crystal & symmetry & theory & result \\
\hline
PtNi3 intermetallic & No. 47 & SevenNet-0 (machine-learned potential) & volume 12.2 Å³/atom \\
ordered Si0.5Ge0.5 & No. 8 & PBEsol & shortest distance from Ge to its first shell of neighbours 2.374 Å; longest distance from Ge to its first shell of neighbours 2.468 Å \\